| Crystal | Symmetry | System | Method | Result |
|---|---|---|---|---|
| GeSi5C6 | Cm | Al substituting for Si (site 4 of 5), 4% Al | r2SCAN+D3(BJ) | density of states within about 0.4 eV of the Fermi energy 0.064 states/eV per atom |
| CCr₂Ga MAX phase | P6₃/mmc, No. 194 | Be incorporated on the Cr sublattice (Be_{Cr}), 1-in-16 replacement | DFT (PBEsol) | density of states within about 0.4 eV of the Fermi energy 0.826 states/eV per atom; spin polarization around the Fermi energy 5.43 %; cell spin magnetic moment 1.991 μ_B; largest local magnetic moment (spin contribution) 0.391 μ_B |
| PtSc₃Si₂Zn₃ | P31m, No. 157 | - | DFT (r2SCAN) | density of states within about 0.4 eV of the Fermi energy 0.366 states/eV per atom |
| Mo₂TaW₅ | Pbam, No. 55 | neutral missing W atom (V_{W}) (site 3 of 3), 32-atom simulation cell | hybrid DFT (HSE06) | density of states within about 0.4 eV of the Fermi energy 0.395 states/eV per atom |